Calculated properties

According to r2SCAN meta-GGA, V2AlC/H-terminated diamond(001) has an interfacial energy γ of 2.31 J m⁻².
According to r2SCAN meta-GGA, Ir/BAs(001) has an interfacial energy γ of 1.33 J m⁻².